PBEsol gives CsKCa2Sb2 in Pmmm a formation energy per atom of -0.56 eV per atom.